compound, space group, case, theory, remark, result
BiZnSrSb, No. 12, -, B1WC, doubtful, calculated maximum gap around the Fermi energy 0.301 eV; calculated electronic gap between occupied and empty levels 0.301 eV
Al₈Zr₃Y, No. 156, "neutral antisite Zr on the Al sublattice (Zr_Al) (site 1 of 4), periodic cell with 36 atoms", PBEsol, -, DOS within ~0.4 eV of EF 0.503 states/eV per atom
ordered ZnS₀.₇₅Te₀.₁₂₅Se₀.₁₂₅, No. 6, -, Stillinger-Weber (force field), -, "speed of sound (shear waves, polycrystal) 2.666 km/s; Debye temperature from elastic wave velocities 321.2 K"
ordered Zr₀.₂₅Ti₀.₇₅Pd₃, No. 123, "neutral Ti-site vacancy (V_Ti) (site 1 of 2), periodic cell with 32 atoms", r2SCAN, -, DOS within ~0.4 eV of EF 0.398 states/eV per atom
Mg₂TeO₅, No. 15, "neutral Te-site vacancy (V_Te), supercell size: 48 atoms, reference: pure elements", PBEsol, -, ΔEf 13.5 eV
AgHfGe₂, No. 129, -, AM05, -, DOS within ~0.4 eV of EF 0.406 states/eV per atom
TaRuSi, Pnma, "(010) surface, 3.8 Å film", r²SCAN+SOC, -, work function 4.7 eV
Bi₂SSe₂, No. 12, "Ge dopant on a Bi site (Ge_Bi), 1 out of 14", GW (G0W0@r²SCAN), doubtful, calculated maximum gap around the Fermi energy 0.258 eV
Zn₁₀YCa, No. 47, "Hg dopant on a Zn site (Hg_Zn) (site 2 of 5), 1 out of 20", PBEsol, -, substitution energy 0.1 eV
ordered AlGaSe₂Te₀.₅S₀.₅, No. 1, -, HSE06, -, ΔE_mix vs. Pmm2 Ga₄Se₄TeS and Pmm2 Al₄Se₄TeS 1.512 meV/atom
Si₇C₃, No. 119, "neutral C-site vacancy (V_C) (site 2 of 2), periodic cell with 50 atoms", GFN1-xTB (tight binding), -, DOS within ~0.4 eV of EF 0.118 states/eV per atom
ordered Cd₀.₁₂₅Hg₀.₈₇₅S₀.₅Se₀.₅, No. 6, "neutral Hg-site vacancy (V_Hg) (site 3 of 7), supercell size: 32 atoms, reference: pure elements", PET-OMat-S (machine-learned potential), -, ΔEf 2.0 eV